Calculated properties

Formula; Symmetry; Theory; Result
V3Rh; Cmcm; r²SCAN; "field gradient Vzz (Rh) -3.56 ×10²¹ V/m²; field gradient's asymmetry (Rh) 0.49"
KYP2O7; P2_1/c; r²SCAN; "field gradient Vzz (K) -1.41 ×10²¹ V/m²; field gradient's asymmetry (K) 0.80; quadrupole coupling size (K) 2.05 MHz; highest NQR line (K) 1.13 MHz; field gradient Vzz (Y) 4.55 ×10²¹ V/m²; field gradient's asymmetry (Y) 0.80"
FrPdPo; C2/m; r²SCAN+rVV10; "field gradient Vzz (Po) -78.5 ×10²¹ V/m²; field gradient's asymmetry (Po) 0.23"
Sc4Rh2CuAg; R-3m; r²SCAN; "field gradient Vzz (Ag) -1.16 ×10²¹ V/m²; field gradient's asymmetry (Ag) 0.00"
HfAgB; P-3m1; r²SCAN; "field gradient Vzz (B) -0.14 ×10²¹ V/m²; field gradient's asymmetry (B) 0.00; quadrupole coupling size (B) 0.137 MHz; highest NQR line (B) 0.068 MHz"
Ir3Zn2; R-3m; r²SCAN; "field gradient Vzz (Zn) -7.26 ×10²¹ V/m²; field gradient's asymmetry (Zn) 0.00; quadrupole coupling size (Zn) 21.4 MHz; highest NQR line (Zn) 6.43 MHz"
Au2PdGa; Fmmm; r²SCAN; "field gradient Vzz (Pd) 5.90 ×10²¹ V/m²; field gradient's asymmetry (Pd) 0.65; quadrupole coupling size (Pd) 94.1 MHz; highest NQR line (Pd) 26.4 MHz; field gradient Vzz (Ga) -4.97 ×10²¹ V/m²; field gradient's asymmetry (Ga) 0.64"
LaYMo2C3; Cm; r²SCAN; "field gradient Vzz (La) -15.9 ×10²¹ V/m²; field gradient's asymmetry (La) 0.35; quadrupole coupling size (La) 79.2 MHz; highest NQR line (La) 16.8 MHz; field gradient Vzz (Y) -6.00 ×10²¹ V/m²; field gradient's asymmetry (Y) 0.60"
C10H7BrClNO; P-1; r²SCAN+rVV10; "field gradient Vzz (O) 13.2 ×10²¹ V/m²; field gradient's asymmetry (O) 0.13; quadrupole coupling size (O) 8.15 MHz; highest NQR line (O) 2.44 MHz; field gradient Vzz (N) -8.28 ×10²¹ V/m²; field gradient's asymmetry (N) 0.01"
Sr4ZrTi3O12; P4/mmm; r²SCAN; "field gradient Vzz (Zr) 15.7 ×10²¹ V/m²; field gradient's asymmetry (Zr) 0.00; quadrupole coupling size (Zr) 67.0 MHz; highest NQR line (Zr) 20.1 MHz"
Ni2Cu; I4/mmm; r²SCAN; "field gradient Vzz (Ni) 0.59 ×10²¹ V/m²; field gradient's asymmetry (Ni) 0.00; quadrupole coupling size (Ni) 2.33 MHz; highest NQR line (Ni) 1.16 MHz; field gradient Vzz (Cu) -0.30 ×10²¹ V/m²; field gradient's asymmetry (Cu) 0.00"
AlTeSe4; P2/m; r²SCAN+rVV10; "field gradient Vzz (Al) 0.48 ×10²¹ V/m²; field gradient's asymmetry (Al) 0.07; quadrupole coupling size (Al) 1.69 MHz; highest NQR line (Al) 0.507 MHz; field gradient Vzz (Te) 7.52 ×10²¹ V/m²; field gradient's asymmetry (Te) 0.60"
TlH2PO3; Pna2_1; r²SCAN; "field gradient Vzz (Tl) -9.98 ×10²¹ V/m²; field gradient's asymmetry (Tl) 0.83; field gradient Vzz (P) 4.09 ×10²¹ V/m²; field gradient's asymmetry (P) 0.25"
TbCu4Au; F-43m; r²SCAN; "field gradient Vzz (Tb) 0.00 ×10²¹ V/m²; field gradient Vzz (Cu) -3.75 ×10²¹ V/m²; field gradient's asymmetry (Cu) 0.00; quadrupole coupling size (Cu) 19.9 MHz; highest NQR line (Cu) 9.97 MHz; field gradient Vzz (Au) 0.00 ×10²¹ V/m²"
Mg2AgGaAl; P2_1/m; r²SCAN; "field gradient Vzz (Al) -0.94 ×10²¹ V/m²; field gradient's asymmetry (Al) 0.13; quadrupole coupling size (Al) 3.32 MHz; highest NQR line (Al) 0.993 MHz"
ordered Sr0.2Ca0.8S; C2/m; r²SCAN; "field gradient Vzz (Sr) 0.96 ×10²¹ V/m²; field gradient's asymmetry (Sr) 0.42; quadrupole coupling size (Sr) 7.08 MHz; highest NQR line (Sr) 1.16 MHz"
SrMgCuZn2; Imm2; r²SCAN; "field gradient Vzz (Sr) 3.11 ×10²¹ V/m²; field gradient's asymmetry (Sr) 0.28; quadrupole coupling size (Sr) 22.9 MHz; highest NQR line (Sr) 3.80 MHz; field gradient Vzz (Mg) -0.37 ×10²¹ V/m²; field gradient's asymmetry (Mg) 0.55"
Ba12CaAu6; Im-3; r²SCAN; "field gradient Vzz (Ba) -3.34 ×10²¹ V/m²; field gradient's asymmetry (Ba) 0.80; quadrupole coupling size (Ba) 19.1 MHz; highest NQR line (Ba) 10.5 MHz; field gradient Vzz (Ca) 0.00 ×10²¹ V/m²"
Ti6NiPd5; C2/m; r²SCAN; "field gradient Vzz (Ni) -1.41 ×10²¹ V/m²; field gradient's asymmetry (Ni) 0.13; quadrupole coupling size (Ni) 5.50 MHz; highest NQR line (Ni) 2.76 MHz"
C2H5ClN4; P2_1/c; r²SCAN+rVV10; "field gradient Vzz (Cl) -1.76 ×10²¹ V/m²; field gradient's asymmetry (Cl) 0.87; quadrupole coupling size (Cl) 3.47 MHz; highest NQR line (Cl) 1.94 MHz"
Ba6Rh2PtAg; R3; r²SCAN; "field gradient Vzz (Ag) -4.62 ×10²¹ V/m²; field gradient's asymmetry (Ag) 0.00"
Zn2As2O7; C2/m; r²SCAN; "field gradient Vzz (Zn) 5.50 ×10²¹ V/m²; field gradient's asymmetry (Zn) 0.20; quadrupole coupling size (Zn) 16.2 MHz; highest NQR line (Zn) 4.83 MHz; field gradient Vzz (As) 15.7 ×10²¹ V/m²; field gradient's asymmetry (As) 0.05"
Rb2Al(IO3)6; R-3; r²SCAN; "field gradient Vzz (Rb) 2.21 ×10²¹ V/m²; field gradient's asymmetry (Rb) 0.00; quadrupole coupling size (Rb) 7.14 MHz; highest NQR line (Rb) 3.57 MHz; field gradient Vzz (Al) -0.08 ×10²¹ V/m²; field gradient's asymmetry (Al) 0.00"
Ni3ZnB; P6_3/mmc; r²SCAN; "field gradient Vzz (Ni) -1.03 ×10²¹ V/m²; field gradient's asymmetry (Ni) 0.17; quadrupole coupling size (Ni) 4.04 MHz; highest NQR line (Ni) 2.03 MHz; field gradient Vzz (Zn) -3.00 ×10²¹ V/m²; field gradient's asymmetry (Zn) 0.00"